First-principles data

HSEsol predicts that cubic TaRbO3 (Pm-3m, no. 221) has a calculated smallest direct gap of 3.89 eV, a calculated band-gap energy (incl. SOC) of 3.31 eV, a mass per unit volume of 8.16 g/cm³ and a ΔE vs. competing phases of 23 meV atom⁻¹.

DFT (r2SCAN) gives monoclinic W11Cu21Se4S40 (C2, no. 5) a compression modulus of 22 GPa.

hybrid DFT (HSE06) predicts that MgZnSi2P4 (I-4) has a calculated smallest direct gap of 2.01 eV.

DFT (r2SCAN) predicts that a hexagonal WFeN2(0001) slab (P6_3/mmc, no. 194) has a surface energy γ of 1.6 J/m2.

r2SCAN+rVV10 gives NiAs-type RhTe (no spin) a ΔEf of -0.4 eV atom⁻¹.

r2SCAN+rVV10 gives a trigonal Ir2Os(01-11) slab (P-3m1, no. 164) a WF of 5.5 eV.

DFT (r2SCAN) predicts that tetragonal Ti2La2Na2SiO10 (I4/mmm, no. 139) has a mass per unit volume of 5.01 g/cm³, a ΔE vs. competing phases of 58 meV atom⁻¹ and an atomisation energy per atom of 6.30 eV atom⁻¹.

DFT (r2SCAN) gives monoclinic Ti5HfN6 (C2/m, no. 12) an average volume per atom of 10 Å³ per atom.

DFT (r2SCAN) gives ZrPtBe (Pnma) a ΔEf of -0.9 eV atom⁻¹.

RPA, on RPBE's structures gives a rhombohedral GaNiGe(0001) slab (R-3m, no. 166) a CO adsorption energy E_ads calculated within the random-phase approximation (RPA) of -0.28 eV.

DFT (r2SCAN) gives a hexagonal Be3BaO4(10-10) slab (P6_322, no. 182) a surface energy γ of 1.2 J/m2.

DFT (r2SCAN) predicts that monoclinic AlCuPt4 (Cm, no. 8) has a ΔEf of -0.5 eV atom⁻¹.

r2SCAN+rVV10 predicts that orthorhombic Sn3MnO8 (Pmmm, no. 47) has an average volume per atom of 11 Å³ per atom.

G0W0 with spin-orbit coupling predicts that chalcopyrite ZnGeAs2 has a calculated band gap Eg of 0.9 eV. As measured, it has a band gap of 1.15 eV.

DFT (r2SCAN) gives NbCu4Si2 (P42/mnm) a compression modulus of 177 GPa.

r2SCAN+rVV10 gives Pb3HfO8 (P2) an average volume per atom of 13 Å³ per atom.